Simulation summary

According to DFT (PBEsol), antiperovskite Fe3NiN has a plasma energy (carriers by spin, majority) of 3.4 eV, a states at Fermi level (carriers by spin, majority) of 0.39 per eV per atom, an electron phonon coupling lambda (carriers by spin, majority) of 1.74, a transport electron phonon coupling (carriers by spin, majority) of 1.81, a plasma energy (carriers by spin, minority) of 2.4 eV and a states at Fermi level (carriers by spin, minority) of 0.75 per eV per atom.
According to r2SCAN meta-GGA, YbPb in #123 has a plasma energy of 5.0 eV, a root mean square Fermi speed of 0.64 ×10⁶ m/s, a states of both spins at Fermi level of 0.65 per eV per atom, an electron phonon coupling lambda of 0.26, a transport electron phonon coupling of 0.34 and a phonon energy below which half of the transport coupling lies of 7.0 meV.